DFT results

Task: estimate the GAM result for Al_Mg in Mg2WPd9 (space group P4/mmm) (1 in 8) (remark: doubtful: it includes the strain energy of another functional's geometry).
Answer: ΔE_sub -0.62 eV

Task: estimate the HSE06 hybrid DFT result for N_P (6-fold site) in WP2 (space group C2/m) (1 in 24).
Answer: ΔE_sub 2.12 eV

Task: estimate the HSE06 hybrid DFT result for Ga substituting for Ge in Hf3GeO8 (space group I-42m) (1 in 4).
Answer: ΔE_sub 2.71 eV

Task: estimate the WC result for Cl substituting for O in cubic BaFeO3 (space group Pm-3m) (1 in 24) (remark: doubtful: it includes the strain energy of another functional's geometry).
Answer: ΔE_sub 1.72 eV